formula, space group, functional, calculated band gap E_g [eV], expt.
hexagonal Al3BC, No. 194, HSE, 0.99, -
BaCaTe4, P4/nbm, HSE, 0.85, -
monoclinic NaAsTe2, No. 5, HSE, 0.98, -
tetragonal TlGaTe2 (thallium gallium telluride), No. 140, HSE06 with spin-orbit coupling, 0.72, band gap = 1.2 eV (indirect)
hexagonal YGaO3, No. 185, HSE, 4.74, -
Hg3Se2F2, I213, GW (G0W0 from HSE06), 3.45, -
rhombohedral V8Co intermetallic, No. 148, r²SCAN, 0.00, -
triclinic Ca5Al2Si3O14, No. 1, HSE, 5.83, -
triclinic PbCuF6 (lead copper fluoride), No. 2, HSE, 2.79, -
triclinic C18S2F10, No. 2, GW (G0W0 from r2SCAN), 4.04, -
orthorhombic Li2MgBr4 (lithium magnesium bromide), No. 65, HSE, 5.84, -
tetragonal Zr4MnCu intermetallic, No. 124, r²SCAN, 0.00, -